Computed values

[DFT-HSE06] nitrogen vacancy near the Si3N4/Si(111) interface, 1.2 Å deep in amorphous Si3N4 measured from interface 1, site bonded to 3 Si atoms, Fermi level at the VBM of Si, N2 molecules as reservoir (remark: one site in one model; the defect moves or rebonds away from this site; not checked against measurements): defect formation energy in charge state +1 = 2.44 eV
[transition-state theory on PBEsol with r2SCAN+rVV10's prefactor] one Mg atom adsorbed on Si(111) with each topmost Si atom capped by a single Cl (remark: the same calculation in r2SCAN+rVV10 missed its lab check on barriers; the adatom is metastable, as it's lower once it enters or rearranges the surface): hop frequency per pathway in the easiest direction at 25 °C = 9.7e+07 s⁻¹, hop frequency per pathway in the easiest direction at 100 °C = 8.9e+08 s⁻¹, hop frequency per pathway in the easiest direction at 250 °C = 1.1e+10 s⁻¹, hop frequency per pathway in the easiest direction at 400 °C = 4.4e+10 s⁻¹
[LAK on r2SCAN geometries] amorphous 1:3:2 indium-gallium-zinc oxide, O atom (bonded to 1 In, 1 Ga and 2 Zn; 3.75 Å from the defect) at interstitial H (charge +1; as a hydroxyl; nearest metals Ga at 2.3 Å, Ga at 2.4 Å, Zn at 2.5 Å, Zn at 2.9 Å and Ga at 3.1 Å) (remark: such values missed their lab check; a learned potential made the glass; includes a lasting rearrangement of the glass): NQCC C_Q for ¹⁷O = 2.34 MHz
[DFT-r2SCAN] theta-Al2O3, Si(Al) defect, defect charge +1, Cs point symmetry: interatomic distance d_Si–O from the defect Si, averaged over 4 adjacent O atoms = 1.649 Å, net μ_spin = 0 μ_B
[DFT-HSE06] sinoite (Si2N2O), Ni(Si) defect, charge 0, spin 2, about C1 symmetry, nucleus: O with 1 Si at 1.60 Å and 1 Ni at 1.77 Å, 1.77 Å from the atom with the most spin: oxygen-17 hyperfine interaction tensor eigenvalue closest to zero = -13.4 MHz, intermediate-magnitude principal value of the ¹⁷O hyperfine tensor = -16.9 MHz, largest-magnitude principal value of the ¹⁷O hyperfine tensor = -27.1 MHz, core correction A1c to the ¹⁷O Fermi-contact hyperfine coupling = 7.76 MHz
[rev-vdW-DF2] PCH3 adsorbed on Al/Cu-terminated η2-CuAl(001) (axes b < c < a): d(P_ads–Al_surf), shortest = 2.49 Å, d(P_ads–Cu_surf), shortest = 2.57 Å, internal C-H bond length of the adsorbate = 1.10 Å, internal C-P bond length of the adsorbate = 1.87 Å
[LC-ωPBE-D3(BJ)/SMD//B3LYP-D4 with no outer waters] binding of C2O4²⁻ to [Cd(C2O4)(H2O)4] in water to give [Cd(C2O4)2(H2O)2]²⁻ and 2 H2O, ligand, in any protonation state: oxalate (remark: the same calculation in ωB97M-V/SMD missed its lab check; the method's mean absolute error on like measurements is 10.4 log units): log10 of the association constant at 25 °C = 9.6
[r2SCAN on r2SCAN+rVV10 geometries] hydroxylated monoclinic ZrO2(001), with 7.5 bridging OH per nm², surface O atom (bonded to 2 Zr, and to Al of the adsorbate; accepting an H bond from O; 0.2 Å below the adsorbate-free surface's top heavy atom) beside the adsorbed product of the step O-H* + AlEt3 → O-AlEt2* + C2H6, coverage 0.93 per nm² (remark: the product may have lower forms): net Bader charge of the oxygen atom in the ground state = -1.41 e, Bader charge on O in the core-hole state, including the charge of the hole = -0.85 e
[r2SCAN + T-matrix] zinc-blende Ge0.5Si0.5 (space group #216), Hf(Si) defect, ordered structure, neutral charge state (remark: not checked against measurements; the real, disordered material conducts heat much less well): lowest phonon resonance frequency (sharp or broad resonance) in the scattering phase shifts = 1.7 THz
[r2SCAN molecular dynamics] initially bare β-Si3N4(10-10), then modified (2 N replaced by 3 O: 3.0 per nm²), recoil ejection of SiO from the surface, kick along the outward normal to the group SiO as a whole with ligands that it shared with its neighbours, which has 2 Si-N, 1 Si-O and 1 O-Si bonds to the surface and whose Si lies 0.88 Å below the highest atom, 1.32 nm² cell at 0 K, one trajectory after a recoil of 13.9 eV, the departing fragment being the kicked atoms with any ligands that hung on them, less any that have broken away: μ of the departing fragment within its integration spheres at 118.66 fs = 0.00 μ_B
[HSE06 (partly with r2SCAN force constants) + T-matrix and Boltzmann transport] zinc-blende ZnTe, C(Te) defect, -2 charge state, 1 × 10²⁰ defects per cm³, excluding phonon scattering by free carriers (remark: the same calculation in r2SCAN missed its lab check on dopants that give free carriers): mean rate of pure mass-difference scattering of phonons by defects at 0.5 THz = 0.070 ns⁻¹, mean rate of pure mass-difference scattering of phonons by defects at 1 THz = 1.2 ns⁻¹, mean rate of pure mass-difference scattering of phonons by defects at 1.5 THz = 8.5 ns⁻¹, mean rate of pure mass-difference scattering of phonons by defects at 2 THz = 33 ns⁻¹
[rev-vdW-DF2] the reaction IrF6* + Al* → IrF5* + AlF* on Al/Ir-terminated IrAl(110) precovered with 3.9 Al per nm², 1.02 nm² cell (remark: the saddle is mainly another motion than the bond's breaking; further bonds break past the saddle): dTS(Ir-F), breaking bond = 2.16 Å, F-Al bond length in the transition state (forming bond) = 4.69 Å, imaginary frequency of the transition state (magnitude, rigid slab) = 161 1/cm, q_Bader(ads) at the TS = -2.48 e, ΔZPE‡ (forward) = -0.02 eV
[DFT-PBEsol] 2-atom rhenium cluster on the (111) surface of platinum, not reacted with the substrate (remark: the same calculation in r2SCAN+rVV10 missed its lab check): heaped or upright form energy, taken relative to the flat-lying form = 2.62 eV
[DFT-HSE06] monoclinic HfO2 (space group P21/c), C on O's site next to Nb on Hf's site, in its lowest form at each charge (remark: the supercell may bias an open shell's anisotropy; its two charges lie on unlike sites or axes; not checked against measurements): Fermi level above EV at which the stable charge state changes between +2 and -1, for a hydrostatic volume change of -1.5% = 2.679 eV, Fermi level above EV at which the stable charge state changes between +2 and -1, for a hydrostatic volume change of +1.5% = 2.665 eV, Fermi level above EV at which the stable charge state changes between +2 and -1, with -2% biaxial strain in the (001) plane = 2.743 eV, Fermi level above EV at which the stable charge state changes between +2 and -1, with +2% biaxial strain in the (001) plane = 2.652 eV, ε(+2/-1) − E_VBM under [100] uniaxial stress at -1% strain = 2.694 eV, ε(+2/-1) − E_VBM under [100] uniaxial stress at +1% strain = 2.637 eV
[DFT-r2SCAN] amorphous In-Ga-O with In:Ga = 1:5, O atom (bonded to 3 Ga; 2.08 Å from the defect) at an O vacancy (charge +2; the missing O was bonded to 1 In and 2 Ga; nearest metals Ga at 1.9 Å, In at 2.2 Å, Ga at 2.3 Å, Ga at 3.2 Å and Ga at 3.3 Å) (remark: not checked against measurements; a learned potential made the glass; without the cell's charged background, about 0.2 eV higher per unit of positive charge; with the core hole its sign may differ): initial-state O 1s core-level shift (CLS) from the mean O binding energy in the defect-free film = 0.98 eV, initial-state O 1s core-level binding energy shift relative to the same atom in the defect-free structure = 0.54 eV
[ωB97M-V/SMD//B3LYP-D4] third transition state in the aqueous cleavage of the Si-O bond of Si(NH2)2(OH)-OSiH3 (a cluster model of silicon oxynitride) by F⁻ with NH4⁺, 3 further explicit waters, etchant at 1 mol/L, its parts already together, associative path; at this point: Si-F forms: Si-O WBO (bond to leaving group) = 0.65, net atomic charge of the silicon centre from intrinsic atomic orbitals = 1.83 e, leaving O atom charge (IAO) = -1.03 e, Wiberg index for the partially formed Si-F bond = 0.13
[rev-vdW-DF2] ruthenium interstitial embedded in the layer of an unsupported 2H-WS2 monolayer (remark: the same atoms are lower as another defect; not checked against measurements): binding energy of the free neutral atom to the sheet (positive if bound) = 1.44 eV
[transition-state theory with Eckart tunneling on ωB97M-V//ωB97X-D3(BJ)] gas-phase silylation reaction HfI4 + SiHCl3 → Hf(SiCl3)I3 + HI (remark: not checked against measurements): base-10 logarithm of the high-pressure-limit probability of reaction per collision at 100 °C = -30.7, base-10 logarithm of the high-pressure-limit probability of reaction per collision at 200 °C = -25.3, base-10 logarithm of the high-pressure-limit probability of reaction per collision at 300 °C = -21.8, base-10 logarithm of the high-pressure-limit probability of reaction per collision at 400 °C = -19.3
[DFT-HSE06] substitutional point defect Ru_N in an unsupported h-BN monolayer (remark: the conduction band edge is a weakly bound state; such values missed their lab check): donor ionization energy (0/+1) = 4.84 eV, Ec − ε(-1/0) = 1.81 eV
[optB86b-vdW] MoSSe bilayer on the AbA BcB-to-AbA CaC sliding path, upper layer Se-Mo-S and lower layer S-Mo-Se (bottom to top), vertical pressure Pz = 4 GPa, site labels in bottom-up order, uppercase anions (remark: not checked against measurements; sensitive to the choice of valence shells): shear DW energy (FK model) = 1.426 eV/nm, γDW (tensile, Frenkel-Kontorova) = 2.288 eV/nm, tensile soliton width (Frenkel-Kontorova model) = 4.00 nm
[rev-vdW-DF2] the reaction HCN* → CH* + N* on Al/Cu-terminated θ-CuAl2(101) (remark: this method missed its lab check; the surface itself rearranges): forward barrier Ea,fwd, referenced to the adsorbed reactant = 0.94 eV, ETS − E(gas-phase reactant) = -0.55 eV
[DFT-r2SCAN] an O vacancy with added N near the interface of amorphous HfO2 on amorphous In3GaZn2O8, 0.5 Å into the amorphous In3GaZn2O8 from interface 1 (remark: one site in one model; a lower structure may be missing; the passivant doesn't stay bonded at the defect; includes a wider rearrangement of the stack; not checked against measurements): energy change on passivation, atoms exchanged with N2 molecules, Fermi level at midgap of amorphous In3GaZn2O8 (negative if exothermic) = 1.34 eV, passivation reaction energy with NH3 as source and 3/2 H2 as by-product, EF at mid-gap of amorphous In3GaZn2O8 (negative if exothermic) = 2.33 eV
[ωB97X-D3(BJ)] gas-phase protolysis TaH(NH2)2Cp2 + NH3 → Ta(NH2)3Cp2 + H2: ΔrS(298 K, 1 bar) = -16.7 J/(mol K), zero-point energy correction to the reaction enthalpy = -25.5 kJ/mol
[r2SCAN+rVV10] clean InP(110), reaction H2O(g) → OH* + H* (dissociative adsorption; OH goes to the In atom and H to the P atom) at two top atoms that face each other across a trough (bare In and bare P), 1.47 nm² cell (remark: this method missed its lab check on barriers): activation energy from the adsorbed state = 0.88 eV, saddle-point energy relative to the reactant asymptote = -0.10 eV, reverse activation energy = 0.16 eV
[DFT-HSE06] zircon-type HfSiO4, P(Si)-La(Hf) associate, q = -1, S = 1/2, approximately C1 symmetry (remark: this charge is never the stable one): summed spin population Σρ(Hf) = 0.04 electrons, summed spin population Σρ(La) = 0.00 electrons, summed spin population Σρ(O) = 0.47 electrons, summed spin population Σρ(P) = 0.49 electrons, summed spin population Σρ(Si) = 0.01 electrons
[r2SCAN+rVV10] 4H-SiC(0001) with 1 ML OH (one per top Si), reaction O-H* + InMe3 → O-InMe2* + CH4 (first ligand exchange), lateral cell size 0.98 nm² (remark: on the hexagonally stacked one of this polytype's two terraces): vacuum-referenced highest occupied level of the unreacted slab = -5.79 eV, pre-reaction slab LUMO (vs. vacuum) = -3.01 eV, μz(TS) − μz(initial surface) per cell with z pointing out of the surface = -0.07 e Å
[DFT-r2SCAN] HfN (space group #225), Sn(Hf) defect, chemical potentials bounded by the elemental phases or spontaneous vacancy formation, competing compounds not considered (remark: not checked against measurements): Sn impurity formation energy in the Hf-rich limit, referenced to bulk Sn = 6.19 eV, Sn impurity formation energy in the N-rich limit, referenced to bulk Sn = 5.30 eV
[r2SCAN+rVV10//rev-vdW-DF2] CHCHCHCCH adsorbed on Al-terminated NiAl(100) (remark: the same calculation in rev-vdW-DF2 missed its lab check): reaction energy of formation from gaseous CH4 and gaseous H2 = 4.99 eV
[DFT-HSE06] α-quartz GeO2 (space group #152), Y(Ge)-N(O) associate, charge 0, spin 1, about C1 symmetry, nucleus: O with 1 Ge at 1.71 Å and 1 Y at 2.09 Å, 2.82 Å from the atom with the most spin: isotropic hyperfine parameter a for ¹⁷O = -7.21 MHz, ¹⁷O anisotropic HFCC A_aniso (A∥ = A_iso + 2A_aniso) = -2.80 MHz, ¹⁷O quadrupolar coupling constant CQ = -5.91 MHz, quadrupole asymmetry parameter = 0.09, ∫(ρ↑ − ρ↓) dV over the atom's Voronoi cell = 0.032 electrons, atomic s spin population ρs (PAW sphere) = 0.002 electrons
[DFT-HSE06] Si2CN4 (space group Aea2), Pd on Si's site: minimum Pd–N interatomic distance in charge state -2 = 2.08 Å, Pd off-site displacement, q = -2 = 0.56 Å, minimum Pd–N interatomic distance in charge state -3 = 2.09 Å, Pd off-site displacement, q = -3 = 0.83 Å, minimum Pd–N interatomic distance in charge state -4 = 2.05 Å, Pd off-site displacement, q = -4 = 0.66 Å
[r2SCAN+rVV10] perovskite BaTiO3/BaZrO3 (111) superlattice, 2 and 2 cation planes in turn, stress-free, space group Cm, pseudocubic axes a ≤ b ≤ c (remark: not checked against measurements; functionals disagree on whether it's polar; the cell is polar, so this may be a frozen ferroelectric's response): polarization estimated from nominal ionic charges = 7.6 μC/cm2
[DFT-r2SCAN] diffusion of the interstitial F along the coincidence interface of RuAl(110) with Ti-terminated TiN(111), domain-matched at 13:21 surface unit cells, 11.3° twist, TiN carrying strains of 1.7% and -1.2% (remark: this method missed its lab check; an idealized interface): migration barrier along [001] = 1.72 eV, migration barrier along [1-10] = 1.97 eV, lowest-direction migration energy relative to bulk = 1.60 eV, migration barrier in the easiest direction minus the bulk's, plus the segregation energy = -1.57 eV